First-principles data

When Ru3Se5F2 (space group P21/c) is calculated with r2SCAN+rVV10, the volume is 17.1 Å³/atom.